K3SbSe3 [P2_13] was studied in r2SCAN+rVV10, where its electron effective mass m* equals 4.00 m0.
Bi4V2O11 [Cm] was studied in DFT-r2SCAN, where its electron effective mass m* equals 2.90 m0.
Within DFT-r2SCAN, AgCuF6Rb2 [Fm-3m] is found to have an electron effective mass m* of 1.20 m0.
Within DFT-r2SCAN, Li3In(AsO4)2 [C2/m] is found to have an electron effective mass m* of 0.46 m0.